Q: What does r²SCAN+rVV10//rev-vdW-DF2 give for Ta(CH3)2Cl2 on Si-terminated TaSi2(10-12) (remark: the same calculation in rev-vdW-DF2 missed its lab check; the surface itself rearranges; some starts fell apart, so it may be short-lived)?
A: The ΔE_form (ref. Ta(s), CH4(g), HCl(g), H2(g)) is -1.54 eV.